Ag$_7$Ga$_2$Al$_2$ [Imm2, no. 44]; r²SCAN; Ag–Al nearest-neighbor distance 2.65 Å; Ag–Ga nearest-neighbor distance 2.68 Å
Cs$_2$NaHgCl$_5$ [Cmc2$_1$, no. 36]; r2SCAN+rVV10; Hg–Cl nearest-neighbor distance 2.48 Å; Na–Cl nearest-neighbor distance 2.58 Å; Cs–Cl nearest-neighbor distance 3.37 Å
SrInMoF$_6$ [P$\bar{3}$1c, no. 163]; r2SCAN+U; Mo–F nearest-neighbor distance 2.07 Å; Sr–F nearest-neighbor distance 2.44 Å; In–F nearest-neighbor distance 2.71 Å
SrCa3Se4 [Cmmm]; r2SCAN+rVV10; Ca–Se nearest-neighbor distance 2.94 Å; Sr–Se nearest-neighbor distance 3.05 Å
Sr$_2$Ir$_{12}$Si$_7$ [P$\bar{6}$, no. 174]; r²SCAN; Ir–Si nearest-neighbor distance 2.28 Å; Sr–Si nearest-neighbor distance 3.06 Å
CsTlO [C2/m, no. 12]; r2SCAN+rVV10; Tl–O nearest-neighbor distance 2.32 Å; Cs–O nearest-neighbor distance 2.95 Å
LaRh3 [R-3m]; r²SCAN; nearest-neighbour spacing d(Rh–Rh) 2.62 Å; La–Rh nearest-neighbor distance 3.07 Å
LaCu5Ga2 [Immm]; r²SCAN; Cu–Ga nearest-neighbor distance 2.38 Å; nearest-neighbour spacing d(Cu–Cu) 2.40 Å; La–Ga nearest-neighbor distance 3.15 Å
LaFeCoAs$_2$ [I$\bar{4}$m2, no. 119]; r²SCAN; Co–As nearest-neighbor distance 2.37 Å; Fe–As nearest-neighbor distance 2.37 Å; La–As nearest-neighbor distance 3.24 Å
NaZn13-type BaCu$_{13}$; r²SCAN; nearest-neighbour spacing d(Cu–Cu) 2.47 Å; Ba–Cu nearest-neighbor distance 3.40 Å
Cd(HSO$_4$)$_2$ [P2$_1$/c, no. 14]; r2SCAN+rVV10; H–O nearest-neighbor distance 0.99 Å; S–O nearest-neighbor distance 1.45 Å; Cd–O nearest-neighbor distance 2.24 Å
ordered Hf$_{0.5}$Zr$_{2.5}$Ru$_2$ [P4/mmm, no. 123]; r²SCAN; Zr–Ru nearest-neighbor distance 2.81 Å; Hf–Zr nearest-neighbor distance 3.12 Å
LiBaScSe$_3$ [Cmcm, no. 63]; r²SCAN; Li–Se nearest-neighbor distance 2.45 Å; Sc–Se nearest-neighbor distance 2.72 Å; Ba–Se nearest-neighbor distance 3.26 Å
RbCaSb [P4/nmm, no. 129]; r2SCAN+rVV10; Ca–Sb nearest-neighbor distance 3.15 Å; Rb–Sb nearest-neighbor distance 3.69 Å
BaFeCoP$_2$ [I$\bar{4}$m2, no. 119]; r²SCAN; Co–P nearest-neighbor distance 2.23 Å; Fe–P nearest-neighbor distance 2.23 Å; Ba–P nearest-neighbor distance 3.35 Å
V$_4$GeC$_2$S [P$\bar{6}$m2, no. 187]; r²SCAN; V–C nearest-neighbor distance 2.03 Å; V–S nearest-neighbor distance 2.41 Å; V–Ge nearest-neighbor distance 2.63 Å
ScV$_6$Ge$_6$ [P6/mmm, no. 191]; r²SCAN; V–Ge nearest-neighbor distance 2.58 Å; Sc–Ge nearest-neighbor distance 2.76 Å
ordered Sc$_3$In$_{0.5}$Ga$_{0.5}$ [Pm$\bar{3}$, no. 200]; r²SCAN; nearest-neighbour spacing d(Sc–Sc) 2.76 Å; Sc–Ga nearest-neighbor distance 3.13 Å; Sc–In nearest-neighbor distance 3.15 Å
Ti$_3$CuO [Cmcm, no. 63]; r²SCAN; Ti–O nearest-neighbor distance 2.08 Å; Ti–Cu nearest-neighbor distance 2.57 Å
NaPb$_2$PuO$_6$ [R3, no. 146]; r2SCAN+U; Pu–O nearest-neighbor distance 2.00 Å; Na–O nearest-neighbor distance 2.32 Å; Pb–O nearest-neighbor distance 2.52 Å
Zr$_5$CoPt$_2$ [Pbam, no. 55]; r²SCAN; Zr–Co nearest-neighbor distance 2.44 Å; Zr–Pt nearest-neighbor distance 2.74 Å
La$_3$Cu$_2$Ag$_4$ [C2/m, no. 12]; r²SCAN; Cu–Ag nearest-neighbor distance 2.62 Å; La–Ag nearest-neighbor distance 3.21 Å; La–Cu nearest-neighbor distance 3.22 Å
Hf$_6$NiBi$_2$ [P$\bar{6}$2m, no. 189]; r²SCAN; Hf–Ni nearest-neighbor distance 2.59 Å; Hf–Bi nearest-neighbor distance 3.02 Å
RbLiMn$_2$I$_8$ [P$\bar{3}$, no. 147]; r2SCAN+U+rVV10; Mn–I nearest-neighbor distance 2.66 Å; Li–I nearest-neighbor distance 2.91 Å; Rb–I nearest-neighbor distance 4.09 Å